We ran r2SCAN+rVV10 on (1-ethyl-1,4-cyclohexadiene)(ethylbenzene)ruthenium adsorbed on a full inhibitor layer of butylphosphonic acid (bound by BuPO3H2 + OH* → PC4H10O3* + H2O; 3.4 per nm²) on non-crystalline SiO2 with 4.1 surface OH groups per square nanometer (1.45 nm² supercell) (remark: not checked against measurements; one patch of a glass that a learned potential made; the slab has a lower form) and found that its molecular adsorption energy (negative if bound) is -0.95 eV.